La-doped zinc-blende Al0.83Sc0.17N (8.33% of cations replaced), fully relaxed, single Al36Sc8La4N48 SQS; HSE06 on r2SCAN+rVV10 geometries (remark: not checked against measurements); valence band offset relative to the wurtzite phase (anion-aligned): -0.14 eV; conduction band minimum relative to that of the wurtzite phase, anion-aligned: -0.18 eV
rock salt Al0.83Sc0.17N with In on 8.33% of the cation sites, stress-free, one quasi-random Al36Sc8In4N48 cell; HSE06 on r2SCAN+rVV10 geometries (remark: not checked against measurements); valence band offset relative to the wurtzite phase (anion-aligned): 0.86 eV; conduction band minimum relative to that of the wurtzite phase, anion-aligned: -0.08 eV
Dy-doped zinc-blende GaN (8.33% of cations replaced), fully relaxed, single Ga44Dy4N48 SQS; HSE06 on r2SCAN+rVV10 geometries (remark: not checked against measurements; 4f levels left out); valence band offset relative to the wurtzite phase (anion-aligned): -0.01 eV; conduction band minimum relative to that of the wurtzite phase, anion-aligned: -0.15 eV
planar-constrained layered hexagonal phase of Al0.75Sc0.25N with 4.17% of the cations replaced by Zn and 4.17% of the anions by O, fully relaxed, single Al34Sc12Zn2N46O2 SQS; HSE06 on r2SCAN+rVV10 geometries (remark: not checked against measurements); valence band offset relative to the wurtzite phase (anion-aligned): 0.99 eV; conduction band minimum relative to that of the wurtzite phase, anion-aligned: -0.44 eV